Zr3TiO8 in I-42m / r2SCAN / volume 11 Å³ per atom
LiSnBr3 in R3c / r2SCAN / theoretical band gap 3.4 eV
Rb3TaO4 in Pmmn, No. 59 / r2SCAN (remark: without LO-TO splitting) / top optical phonon 849 cm⁻¹
NaCu2S2 in R-3m / r2SCAN+rVV10 / density 4.03 g/cm³ / energy above competing phases 66 meV/atom / cohesive energy 3.68 eV/atom / states at Fermi level 0.30 per eV per atom
NaSrP in P-62m / DD-RSH-CAM with spin-orbit coupling / theoretical band gap 2.3 eV
Rh2CuSb in Fm-3m / r2SCAN+rVV10 (remark: the magnetic order is undecided) / net moment 0.1 μB per atom
CaTi3N4 in R-3m, No. 166 / r2SCAN / energy of formation -1.8 eV per atom
CaOsCdH6 in F-43m, No. 216 / r2SCAN+D3 / theoretical band gap 3.4 eV
RbSbSiO5 in Pna21, No. 33 / r2SCAN / energy of formation -2.3 eV per atom
KNaSe3 in Cmc21, No. 36 / r2SCAN, of the electrons alone / refractive index 2.560 / birefringence 1.073
LuCuSi in P63mc, No. 186 / r2SCAN / density 8.63 g/cm³ / cohesive energy 4.99 eV/atom / states at Fermi level 0.171 per eV per atom
Li2SnO3 in C2/c, No. 15 / evGW0 from r2SCAN / least direct gap by evGW0 5.73 eV
SrPbS2 in R-3m, No. 166 / vdW-DF-cx / net moment 0.0 μB per atom
BaSrHfTiO6 in P4mm / the Bethe-Salpeter equation (on r2SCAN's bands) / binding energy of the lowest singlet exciton by the Bethe-Salpeter equation 0.339 eV / height of the first bright exciton above the lowest singlet 0.000 meV / total oscillator strength of the first bright exciton 0.57 per nm³ / best-polarised oscillator strength of the first bright exciton 0.8 per nm³ / height of the lowest singlet exciton above the lowest triplet 18.3 meV
NaPt2Se3 in R-3m / r2SCAN+rVV10 / static permittivity 14
Ni2Ga3 in P-3m1, No. 164 / r2SCAN / resistivity at 300 K of a square wire 8 nm wide in r2SCAN 18.9 μΩ cm
AgCrTiS4 in P2/m, No. 10 / r2SCAN+rVV10 / largest atomic moment 2.70 μB / magnetisation 0.00 T / lead of parallel spins over the best other order -15 meV per magnetic atom
La2Rh2I in P63/mmc, No. 194 / r2SCAN+rVV10 / net moment 0.0 μB per atom
NaSbBr2F2 in P-1, No. 2 / r2SCAN / energy of formation -1.9 eV per atom
Li3Sc(BO3)2 in P-3, No. 147 / r2SCAN / net moment 0.0 μB per atom
ordered Ba0.5Ca0.5TiO3 in Pmc21, No. 26 / r2SCAN, of the electrons alone, at long wavelengths / refractive index 2.305 / birefringence 0.096
Sr2AuAs in Fm-3m, No. 225 / HSE06 / energy of formation -1.0 eV per atom
ordered Cs0.4Li0.6I in C2/m, No. 12 / HSE06 / theoretical band gap 5.0 eV
Th2ReTcAl2 in Cm, No. 8 / r2SCAN+rVV10 / density 11.21 g/cm³ / energy above competing phases 41 meV/atom / cohesive energy 6.14 eV/atom / states at Fermi level 0.74 per eV per atom